## a-InGaO (In:Ga = 1:5), O atom (neighbours Ga at 1.88 Å (which has 4 O), Ga at 1.88 Å (4 O), Ga at 1.94 Å (4 O); 2.22 Å from the defect) at an O vacancy (charge +2; the missing O was bonded to 2 In and 2 Ga; nearest metals Ga at 1.7 Å, Ga at 2.2 Å, In at 2.5 Å, In at 2.9 Å and Ga at 3.1 Å), broadening = 1 eV, energy calibrated to expt. ZnO peak
r2SCAN with half a core hole results
remark: such values missed their lab check; a learned potential made the glass; includes a lasting rearrangement of the glass
onset of the O K-edge absorption (where the cross-section reaches 0.25 Mb): 533.24 eV
centroid of the O K-edge absorption (over 528 to 548 eV): 539.14 eV
peak energy of the O K-edge absorption (1st of 3 peaks): 535.4 eV
peak energy of the O K-edge absorption (2nd of 3 peaks): 539.1 eV
peak energy of the O K-edge absorption (3rd of 3 peaks): 545.1 eV

## InGaZnO4 (amorphous, low density, 4.75 g/cm³), O atom (neighbours Ga at 1.89 Å (which has 4 O), Ga at 1.91 Å (4 O), Zn at 1.95 Å (4 O); 2.12 Å from the defect) at an O vacancy (charge +2; the missing O was bonded to 2 In and 1 Ga; nearest metals Ga at 2.0 Å, In at 2.4 Å, Zn at 2.8 Å, Ga at 2.8 Å and In at 2.8 Å), broadening = 1 eV, energy calibrated to expt. ZnO peak
r2SCAN with a full core hole results
remark: such values missed their lab check; a learned potential made the glass; includes a lasting rearrangement of the glass
onset of the O K-edge absorption (where the cross-section reaches 0.25 Mb): 532.07 eV
centroid of the O K-edge absorption (over 528 to 548 eV): 538.45 eV
peak energy of the O K-edge absorption (1st of 3 peaks): 533.6 eV
peak energy of the O K-edge absorption (2nd of 3 peaks): 536.9 eV
peak energy of the O K-edge absorption (3rd of 3 peaks): 541.3 eV